Simulation summary

formula; space group; method; remark; result
rhombohedral cesium potassium telluride (CsKTe); R-3m, no. 166; TASK; doubtful; hole effective mass m_h* harmonically averaged over directions 4.538 m0
rhombohedral K₂TlAsF₆; R3, no. 146; LDA; -; hole effective mass m_h* harmonically averaged over directions 1.183 m0
rhombohedral calcium scandium zirconium oxide (CaSc₂ZrO₆); R-3, no. 148; PBEsol; -; "hole effective mass m_h* harmonically averaged over directions 2.902 m0; G_VRH 73.22 GPa; polycrystalline Young's modulus (Hill) 187.0 GPa; elastic constant C11 262.2 GPa; elastic constant C12 104.3 GPa"
Mg6TeS5; Cm; r2SCAN+D4; doubtful; hole effective mass m_h* harmonically averaged over directions 0.991 m0
tetragonal rubidium gold hydride (RbAuH₃); I4/mmm, no. 139; PBEsol; -; "hole effective mass m_h* harmonically averaged over directions 0.309 m0; G_VRH 11.51 GPa; polycrystalline Young's modulus (Hill) 28.50 GPa; elastic constant C11 33.60 GPa; elastic constant C12 6.33 GPa; elastic constant C13 12.42 GPa"
tetragonal potassium lithium gallium sulfide (KLiGa₂S₄); I-4, no. 82; GAM; doubtful; hole effective mass m_h* harmonically averaged over directions 1.454 m0
triclinic lanthanum aluminum gallium oxide (La₄Al₃GaO₁₂); P-1, no. 2; r2SCAN+rVV10; doubtful; hole effective mass m_h* harmonically averaged over directions 1.535 m0
AgZnAlSe3; Cm; LDA; -; hole effective mass m_h* harmonically averaged over directions 0.815 m0